Simulation summary

crystal  system  functional  remark  E_segr vs the same defect in bulk Al3Sc (<0 = bound) [eV]
diffusion of the interstitial N along the Σ5 (210)[001] symmetric tilt grain boundary in L12 Al3Sc  -  DFT (PBEsol)  not checked against measurements  -0.63
diffusion of the interstitial O along the coincidence interface of Al3Sc(111) with Ta-terminated WC-type TaN(0001)  commensurate 1:4 interface supercell, rotated 0°, TaN strained -1.6%/-1.6%  DFT (r2SCAN)  this method missed its lab check; an idealized interface  -0.22